DFT results

Task: estimate the LAK on r2SCAN geometries result for Ge (Fd-3m) with Zn on 0.781% of the Ge sites (3.4×10²⁰ cm⁻³) (periodic array of neutral dopants, at the undoped r2SCAN lattice, no spin-orbit coupling, conduction band edge taken at L) (remark: not checked against measurements).
Answer: Γ-valley energy relative to the conduction band minimum in the undoped host 0.032 eV, doping-induced change in the conduction valley offset E_Γ − E_c 0.000 eV, energy separation of the Δ valley at 0.81 ΓX from the conduction band edge in the undoped material 0.301 eV and (E_Δ − E_c)_doped − (E_Δ − E_c)_undoped for the conduction valley at k = 0.81 ΓX 0.000 eV